Crystal, Case, Functional, Remark, "E_pass with N₂ and H₂ molecules, E_F at midgap of GaAs, negative means exothermic [eV]", "ΔE_pass for NH₃ → 1/2 H₂ passivation (exothermic < 0), E_F at midgap of GaAs [eV]"
As dangling bond (backed by two Ga and one Al) with added NH2 near the interface of Al2O3 on As-terminated GaAs(001), "1.0 Å inside GaAs from interface 2, where its bottom As-terminated (001) surface meets Al₂O₃", HSE06, "one site in one model; the site was built around H, so may be tight; a lower structure may be missing; the passivant also bonds to other atoms; not checked against measurements", -0.85, 0.26